First-principles data

diffusion of the Cu vacancy along the metastable form of the coincidence interface of Al-terminated θ-CuAl2(001) with Ta-terminated WC-type TaN(0001), 3:15 surface unit cells, twist angle 15°, in-plane strain in TaN of 0.1% and -3.7% | DFT-PBEsol (remark: the same calculation in r2SCAN missed its lab check; an idealized interface; the clean interface may be only metastable) | E_m along [010] 0.85 eV | E_m along [-100] 0.85 eV | lowest-direction migration energy relative to bulk 0.07 eV | migration barrier in the easiest direction minus the bulk's, plus the segregation energy -0.84 eV
diffusion of the pair of substitutional S and a vacancy on Ni sites along the Σ5 (310)[001] symmetric tilt grain boundary in CsCl-type NiAl | DFT (r2SCAN) (remark: not checked against measurements; a lower path may exist) | E_m along [001] 1.49 eV | E_m along [1-30] 4.07 eV | lowest-direction migration energy relative to bulk -1.39 eV | migration barrier in the easiest direction minus the bulk's, plus the segregation energy -3.78 eV
periclase (magnesium oxide), interstitial H diffusion, path: the lowest for long-range travel, charge -1 | DFT (r2SCAN) (remark: not checked against measurements) | barrier height for migration 0.92 eV | migration volume ΔV_m = ∂E_m/∂P 3.3 Å3 | dE_m/dε for in-plane biaxial strain, (001) plane (ε > 0 in tension, min. over orientations) -221 meV/% | rate of change of the diffusion barrier with equibiaxial tensile strain in the (001) plane, highest value over orientations 38 meV/% | minimum strain derivative of the migration barrier over orientations, uniaxial stress along [110] (tensile strain positive) -158 meV/% | max. dE_m/dε over orientations (uniaxial stress ∥ [110], tensile ε > 0) 18 meV/%
zirconium nitride (Fm-3m), vacancy-mediated Co diffusion, substitutional on the Zr site, paired with V_Zr | optB86b-vdW on r2SCAN geometries (remark: not checked against measurements; activation energies built on it missed their lab check) | migration barrier in all three dimensions 2.69 eV | energy of the highest solute–vacancy exchange transition state above the lowest-energy solute–vacancy pair 0.48 eV
AlCTi2 (P6_3/mmc), vacancy-mediated Ru diffusion, substitutional on the Al site, paired with V_Al | HSE06 on r2SCAN geometries (remark: not checked against measurements; a lower path may be missing; a hybrid on so coarse a k-mesh is unreliable in a metal; activation energies built on it missed their lab check) | migration barrier within the (001) plane 0.92 eV
copper (Fm-3m), vacancy-mediated Ag diffusion, substitutional on the Cu site, paired with V_Cu | DFT (r2SCAN) (remark: not checked against measurements) | migration barrier in all three dimensions 0.80 eV | energy of the highest solute–vacancy exchange transition state above the lowest-energy solute–vacancy pair 0.64 eV | solute–vacancy binding enthalpy at 0 K (positive when the pair is bound) 0.16 eV
AlAu (P2_1/m), substitutional Au on the Al sublattice paired with a single Al vacancy, unit cell angle β = 92° | DFT-PBEsol (remark: the same calculation in r2SCAN missed its lab check on diffusion in compounds; a lower path may exist) | hopping barrier across (100) 1.01 eV | activation energy of diffusion, formation plus migration, across (100), stoichiometric crystal at 300 °C 2.81 eV | migration barrier measured from the lowest metastable state along the path across (100) 0.87 eV | migration barrier along b 0.72 eV | E_f + E_m for diffusion along [010], stoichiometric crystal at 300 °C 2.52 eV | b-direction migration barrier E_m (reference: lowest metastable intermediate on the path) 0.41 eV
theta-alumina, diffusion of O-site F via O vacancies, path: the lowest for long-range travel along one line, charge +1 | hybrid DFT (HSE06) (remark: not checked against measurements) | barrier height for migration 3.60 eV | migration volume ΔV_m = ∂E_m/∂P 3.1 Å3 | dE_m/dε for in-plane biaxial strain, (001) plane (ε > 0 in tension) -93 meV/% | strain derivative of the migration barrier for uniaxial stress along [100] (tensile strain positive) 28 meV/%
wurtzite ZnO (P63mc), In migration by the interstitial mechanism, path: the lowest for long-range travel within one plane, charge +3 | DFT-PBEsol (remark: depends on the cell's size; not checked against measurements) | barrier height for migration 1.26 eV | migration volume ΔV_m = ∂E_m/∂P -0.1 Å3 | dE_m/dε for in-plane biaxial strain, (001) plane (ε > 0 in tension) 37 meV/% | minimum strain derivative of the migration barrier over orientations, uniaxial stress along [100] (tensile strain positive) -10 meV/% | max. dE_m/dε over orientations (uniaxial stress ∥ [100], tensile ε > 0) 25 meV/%
tantalum diboride (P6/mmm), interstitial Al diffusion | DFT (r2SCAN) (remark: not checked against measurements; the ideal crystal is unstable in this method) | migration barrier within the (001) plane 3.28 eV | upper-bound activation energy for migration in three dimensions 4.41 eV | highest saddle-point energy along the Al diffusion path relative to bulk Al 11.40 eV | energy cost of the true interstitial over the most stable form, where it replaces a host atom on its site 2.94 eV | direct interstitial hopping barrier (no intermediate substitutional configuration) 1.07 eV
molybdenum mononitride (Pnma), interstitial Co diffusion, lattice constants b < c < a | HSE06 on r2SCAN geometries (remark: not checked against measurements; the perfect host can distort, which makes this less sure; a hybrid on so coarse a k-mesh is unreliable in a metal) | E_m along [010] 3.04 eV
rock-salt titanium carbide (Fm-3m), interstitial O diffusion, path: the lowest for long-range travel | DFT-PBEsol (remark: not checked against measurements) | barrier height for migration 4.32 eV | migration volume ΔV_m = ∂E_m/∂P 2.2 Å3 | dE_m/dε for in-plane biaxial strain, (001) plane (ε > 0 in tension) -57 meV/% | strain derivative of the migration barrier for uniaxial stress along [100] (tensile strain positive) -23 meV/%
diffusion of the Co vacancy along the coincidence interface of Si-terminated CoSi2(111) with β-Si3N4(0001), 4:1 surface unit cells, twist angle 0°, in-plane strain in Si3N4 of -1.2% and -1.2% | RPBE (remark: the same calculation in r2SCAN missed its lab check; an idealized interface) | E_m along [-101] 2.81 eV | E_m along [1-21] 2.81 eV | lowest-direction migration energy relative to bulk 0.49 eV | migration barrier in the easiest direction minus the bulk's, plus the segregation energy -0.27 eV
palladium silicide (P-62m), Si vacancy defect | RPBE (remark: the same calculation in r2SCAN missed its lab check on diffusion in compounds; the crystal distorts easily, so it may depend on the cell) | activation energy for migration along [001] 0.01 eV | c-axis diffusion activation energy Q, E_f + E_m, stoichiometric composition at 300 °C 1.32 eV
dititanium nitride (P4_2/mnm), vacancy-mediated Co diffusion, substitutional on the Ti site, paired with V_Ti | DFT (r2SCAN) (remark: not checked against measurements; activation energies built on it missed their lab check) | migration barrier in all three dimensions 2.36 eV | energy of the highest solute–vacancy exchange transition state above the lowest-energy solute–vacancy pair 1.51 eV
AlPt (P2_13), Pt–Al vacancy pair | RPBE (remark: the same calculation in r2SCAN missed its lab check on diffusion in compounds; a lower path may exist) | barrier height for migration 1.06 eV | activation energy for diffusion (formation + migration), stoichiometric crystal at 300 °C 3.65 eV